SCAN+rVV10 gives Nb3W4Mo in P4/mmm, No. 123 (uniaxially strained by -3% along [110]) a DOS near E_F (about ±0.2 eV) of 0.446 states/eV per atom, an E_strain of 13.42 meV atom⁻¹ and a longitudinal stress in uniaxial tension (+) or compression (−) of -7.495 GPa.